Compound & System & Functional & Remark & Result \\
\hline
interstitial N in a stack of monoclinic HfO2(001) between TaN(001) electrodes & 2.2 Å from the electrode's outer plane at interface 1, 7.5×10¹³ per cm² & r2SCAN meta-GGA & one site in one model; includes another atom's leaving its site; includes a wider rearrangement of the stack; not checked against measurements & formation energy at the electrode's Fermi level (against N2 molecules) -3.81 eV \\
O-adatom defect on free-standing monolayer SnS in the puckered phase & - & rev-vdW-DF2 & an unsure charge correction; such values missed their lab check & transition level above valence band (+2/0) -0.29 eV; transition level below conduction band (+2/0) 1.80 eV; transition level relative to the vacuum level (+2/0) -5.08 eV \\
bare RuAl(110) & surface Al atom (bonded to 6 Ru and 4 Al, and to C of the adsorbate; level with the adsorbate-free surface's top heavy atom) beside intact adsorbed CH2, coverage 1.00 per nm² & PBEsol ΔSCF on r²SCAN+rVV10 geometries & its lab check passed, but had no case like this; its calibration, in a metal, may not carry over & core-level Al 2p3/2 binding energy (from the Fermi level, calibrated to one measured line) 72.25 eV \\
unimolecular decomposition of PdO(OH)(g) to Pd(OH)(g) and O(g) & - & ωB97M-V//ωB97X-D3(BJ) & not checked against measurements & bond dissociation energy at 0 K 2.50 eV \\